Computed values

Task: estimate the r2SCAN ΔSCF on r2SCAN+rVV10 geometries result for a surface O atom (bonded to In, and to Si of the adsorbate; 0.6 Å above the adsorbate-free surface's top heavy atom) beside the adsorbed product of the step O-H* + SiH2(NEt2)2 → O-SiH2(NEt2)* + HNEt2 on bixbyite (Ia-3) In2O3 with a hydroxylated (111) face carrying bridging OH at an areal density of 3.4 nm⁻² (coverage 0.56 per nm²) (remark: its lab check passed, but had no case like this; the product may have lower forms).
Answer: O 1s BE (vs. E_vac of the adsorbate-free surface, one-point calibration to experiment) 534.59 eV, O 1s binding energy shift relative to the substrate peak 0.72 eV, initial-state O 1s chemical shift referenced to the substrate signal -0.30 eV and O 1s core-level shift from the substrate line (final-state part only) 1.02 eV

Task: estimate the r2SCAN+rVV10//rev-vdW-DF2 result for Al(CH3CH(CH2)CH3)2Cl adsorbed on Al/Cu-terminated η2-CuAl(001) (axes b < c < a) (remark: the same calculation in rev-vdW-DF2 missed its lab check on binding energies).
Answer: harmonic Gibbs free energy of adsorption at 10 Pa and 200 °C -0.64 eV, harmonic Gibbs free energy of adsorption at 10 Pa and 300 °C -0.34 eV and harmonic Gibbs free energy of adsorption at 10 Pa and 400 °C -0.05 eV